amorphous Ge23In15Te62 / r2SCAN with HSE06's shift (remark: a learned potential made the glass; this method failed a lab check: Tauc gap, between like materials) / calculated Tauc gap 0.654 eV
amorphous Hf73Al17Ti10 oxide / r2SCAN with HSE06's shift (remark: a learned potential made the glass) / calculated Tauc gap 4.24 eV / refractive index at 633 nm 2.063